Calculated properties

the mean of r2SCAN and BEEF-vdW gives oxygen on a monolayer of Os on Ir(111) an Ead of O at 1/4 ML coverage of -2.52 eV, an adsorption-induced work-function shift ΔΦ at θ = 1/4 ML of -0.0080 eV and a ΔE_swap of the top two layers with O adsorbed of 0.047 eV/atom.
PET-MAD (a learned potential) predicts that one germanium atom migrating via the Si⁰–Si⁺¹–O pathway (entry 10, with a 2.35 Å Si–Si bond and a 135° Si–O–Si angle) at the model A interface between (110) silicon and SiO2 at a strain of +4.2% has a ΔE of the hop of 0.089 eV and a diffusion barrier of 0.926 eV.
MP2 (PySCF) predicts that the CF2 + F3Si–OSiF3 exchange reaction has a ΔE‡ of 1.554 eV and a reaction energy of -0.241 eV.
a tunnelling model on r2SCAN (VASP, relaxed) gives Al_i in the a-Ti0.50(Si,Ge)0.50 layer of a contact to Si0.5Ge0.5 (site 2, coordination 4 Ge + 2 Si, sample #12) a log₁₀[ρc/(Ω cm²)] of -9.16.
PET-MAD (a learned potential) gives a Σ17(530) grain boundary in Mo, second form, with B in hole 1 a segregation energy per point defect of -3.17 eV, a grain-boundary energy γGB of 0.202 J m⁻² and an excess free volume of 0.341 Å.
OrbMol (a learned potential, on PBE0 structures) gives the SiHCl + H3Si–OH insertion reaction a prereactive complex binding energy of 57.75 kJ mol⁻¹, an insertion TS energy relative to isolated reactants of -8.65 kJ mol⁻¹ and a reaction energy ΔE of -189.62 kJ mol⁻¹.
hybrid DFT (HSE06) predicts that C hopping along Si⁰-Si³⁺-O at a Si(110)/SiO2 interface, model A (entry 62: Si-Si 2.34 Å, Si-O-Si 150°) at -2.5% strain has a ΔE of the hop of 3.49 eV and a diffusion barrier of 3.73 eV.
PET-MAD (a learned potential) predicts that a Σ11(113) boundary in Cu with one S interstitial (site 1) per 2-fold supercell has a segregation energy per point defect of 0.0476 eV, a grain-boundary energy γGB of 0.383 J m⁻² and an excess free volume of 0.997 Å.
PET-MAD (a learned potential) predicts that O adsorbed on monolayer V on Cu/Ni(111) under +7% strain has an Ead of O at 1/4 ML coverage of -6.45 eV, an O adsorption energy (θ = 1/4 → 1/2 ML) of -5.80 eV, an adsorption energy of oxygen on increasing the coverage from 1/2 to 1 ML of -4.58 eV and an O–surface stretching frequency at 1/4 ML of 525 cm⁻¹.
PET-MAD (a learned potential, unrelaxed) gives gallium incorporated in the film on the silicon site surrounded by 7 titanium and 1 silicon atoms (site 7) in sample 15 of silicon contacted with amorphous Ti0.50Si0.50 a segregation energy E_seg from the bulk of -0.0372 eV.
DFT (r2SCAN) gives a (10-13) grain boundary in ruthenium where C atoms occupy voids 1 and 3 and O occupies void 2 a segregation energy per point defect of -0.827 eV, a grain-boundary energy γGB of -0.99 J m⁻², an excess free volume of 0.913 Å and an area-specific resistance (ASR) of 1.028 fΩ m².
PET-MAD (a learned potential) gives a (21-30) grain boundary in Ru with O for its roomy atom a segregation energy per point defect of -0.384 eV, a grain-boundary energy γGB of 1.30 J m⁻² and an excess free volume of 0.805 Å.
PET-MAD (a learned potential) predicts that Zn migration along the O–Si⁴⁺–O path in a-SiO2 containing an oxygen vacancy (around site 9, Si–O–Si angles 118° and 126°) has a ΔE of the hop of 0.664 eV and a diffusion barrier of 1.56 eV.
LDA (CP2K, unrelaxed, minimal basis) gives a Σ9(114) grain boundary in Cu an area-specific resistance (ASR) of 0.1215 fΩ m².
HSE06 + SOC gives the S-doped Si0.5Ge0.5/a-Ti0.50(Si,Ge)0.50 junction (wide sample 5, dopant on Si site 4 in layer 5, 4 neighboring Si) a segregation energy E_seg from the bulk of -0.713 eV and a ΔΦBn of -0.593 eV.
PET-MAD (a learned potential) gives a Ru (10-15) grain boundary with O at interstitial site 1, substitutional S at the loose site and substitutional C at the tight site a segregation energy per point defect of -1.08 eV, a grain-boundary energy γGB of 0.123 J m⁻² and an excess free volume of 0.960 Å.
PET-MAD (a learned potential) gives Pb migration along the O-Si⁴⁺-O path at the Si(110)/SiO2 interface (model D, around site 28, Si-O-Si angles 158° and 135°) an energy of formation relative to the atom in the silicon crystal of 3.34 eV and a diffusion barrier of 0 eV.
a tunnelling model on r2SCAN (VASP, relaxed) predicts that substitutional Sb on Si site 1 (1 Ge and 3 Si neighbours) in plane 5 of the a-Ti0.50(Si,Ge)0.50/Si0.5Ge0.5 contact (wide sample 2) has a log₁₀[ρc/(Ω cm²)] of -9.27.
PET-MAD (a learned potential) predicts that a Σ3(111) GB in Rh with S segregated to one large-volume and one small-volume substitutional site per 2-fold supercell has a segregation energy per point defect of -0.874 eV, a grain-boundary energy γGB of -2.19 J m⁻² and an excess free volume of 1.92 Å.
MP2 (Psi4) gives the Ga(CH3) + H3Si–SiH3 insertion reaction an insertion TS energy relative to isolated reactants of 90.39 kJ mol⁻¹, a reaction energy ΔE of -85.62 kJ mol⁻¹ and a singlet-triplet energy difference of the attacking reactant of 218.31 kJ mol⁻¹.
r2SCAN (CP2K, on a learned potential's structure) predicts that the Si²⁺–O–Si³⁺ diffusion path of Sb across interfacial bridge #30 (171° angle at O) in Si(001)/SiO2 with interface roughness and +6.0% applied strain has a ΔE of the hop of -0.0822 eV and a diffusion barrier of 1.37 eV.
HSE06 (VASP) predicts that O2 on Pt(111), with oxygen at 1/2 ML has an O2 dissociation activation energy Ea of 2.4 eV, an O2 adsorption energy (dissociative) of 0.854 eV and a Φ before O2 adsorption of 6.31 eV.
r2SCAN (our DFT code, relaxing) predicts that a Σ27(115) grain boundary in Cu with Si in hole 1 has a segregation energy per point defect of 0.0483 eV, a grain-boundary energy γGB of 0.85 J m⁻², an excess free volume of 0.880 Å and an area-specific resistance (ASR) of 0.3539 fΩ m².
PET-MAD (a learned potential) predicts that the Si(110)/SiO2 interfacial Pb hop (path Si(0)-Ge-O, Si(3+) replaced by Ge, model A, entry #1, Si-Si 2.33 Å, Si-O-Si 125 deg) has an energy of formation relative to the atom in the silicon crystal of 2.56 eV and a ΔE of the hop of -1.79 eV.
PET-MAD (a learned potential) predicts that S hopping along Si²⁺-Si³⁺-O at a Si(001)/SiO2 interface, model B (entry 15: Si-Si 2.32 Å, Si-O-Si 138°) at -1.5% strain with charge +1 has a ΔE of the hop of 3.82 eV and a diffusion barrier of 4.45 eV.
PET-MAD (a learned potential) gives a Σ3(112) grain boundary in Mo with S in hole 1 and C in hole 2 and C in hole 3, in a 3-fold cell a segregation energy per point defect of -0.476 eV, a grain-boundary energy γGB of -0.0406 J m⁻² and an excess free volume of 0.634 Å.
kinetic Monte Carlo on PET-MAD (a learned potential) gives oxygen on a monolayer of Rh on Ru(0001), after 30 L of O2 at 200 K a coverage of adsorbed oxygen of 0.71 ML.
a tunnelling model on r2SCAN (VASP, relaxed) gives gallium replacing silicon at site 1 (surrounded by 1 Ge and 3 Si) in atomic layer 4 of sample 3 of an amorphous Ti0.50(Si,Ge)0.50 contact on Si0.5Ge0.5 a log₁₀[ρc/(Ω cm²)] of -9.38.
PET-MAD (a learned potential, unrelaxed) predicts that B for Si in plane 2 (site 1, with 1 Ge and 3 Si as neighbours) at a contact of amorphous Ti0.50(Si,Ge)0.50 on Si0.5Ge0.5, sample 13 has a segregation energy E_seg from the bulk of 0.139 eV.
r2SCAN (VASP, relaxed, arrangements: 3, test path: True) predicts that the O–Si(IV)–O hopping pathway for boron at the interface between Si(001) and SiO2 (structure B, around site no. 10, Si–O–Si bridges of 137° and 121°) has a ΔE of the hop of 0.920 eV and a diffusion barrier of 2.69 eV.
hybrid DFT (HSE06) predicts that Si migration along Ge–O–Si²⁺ at the Si(001)/SiO2 interface under +6.0% strain (Ge substituting for another Si²⁺, model A, crossing 10, ∠Si–O–Si = 139°) has a ΔE of the hop of 0.859 eV and a diffusion barrier of 2.50 eV.
OrbMol (a learned potential, on PBE0 structures) predicts that the insertion channel of the InH + H3Si-Cl reaction has an insertion TS energy relative to isolated reactants of 76.63 kJ mol⁻¹ and a reaction energy ΔE of -64.05 kJ mol⁻¹.